Calculations on the aqueous cleavage of the Si-H bond of SiH2(GeH3)-H (a cluster model of SiGe) by HF (3 further explicit waters, etchant at 1 mol/L, associative path) with PBE0-D3(BJ)/SMD//B3LYP-D4 (remark: this method missed its lab check) yield a Gibbs energy of the reactant complex relative to the separated reactants (25 °C) of 25.6 kJ/mol, a Gibbs energy of the intermediate relative to the separated reactants (adduct, 25 °C) of 74.3 kJ/mol, a Gibbs energy of the second transition state relative to the separated reactants (Si-H breaks and H transfer, 25 °C) of 76.7 kJ/mol and a Gibbs energy of the product complex relative to the separated reactants (25 °C) of -22.0 kJ/mol.